Computed values

formula  space group  case  theory  remark  substitution energy [eV]
V₉Ta₄  R-3m  Mn atom occupying a vanadium lattice site (Mn_V) (6-fold site), 1/36 substitution  HSE06  doubtful: the cell isn't fully relaxed  1.1
γ-Mg₂GeO₄  -  Cd atom occupying a Ge lattice site (CdGe), 1/8 substitution  HSE06  doubtful: it includes the strain energy of another functional's geometry  8.0